DFT results

compound  symmetry  case  theory  remark  surface energy [J/m²]
AsAuTe(110) surface  P21/c, #14  8.4 Å slab  HSE06  doubtful: it includes the strain energy of another functional's geometry  0.37
RhSr2(110) surface  Fm-3m, #225  10.2 Å slab  optB88-vdW  doubtful: it includes the strain energy of another functional's geometry  0.82
Nb7Ta2(010) surface  C2/m, #12  7.0 Å slab  HSE06  doubtful: it includes the strain energy of another functional's geometry  2.36
PPd4(001) surface  I41/a, #88  11.1 Å slab  PET-OMAD-S (machine-learned potential)  -  1.71
Ni7Si3(100) surface  C2/m, #12  17.9 Å slab  PET-OMat-S (machine-learned potential)  -  2.01
Hf3MgPt2(110) surface  Pmc21, #26  7.8 Å slab  r2SCAN  -  1.96
ordered Sr0.8Ca0.2O(110) surface  I4/m, #87  5.6 Å slab  rigid-ion Morse (force field)  -  0.93
MoRu7(11-20) surface  P-6m2, #187  4.1 Å slab  PBEsol  -  3.40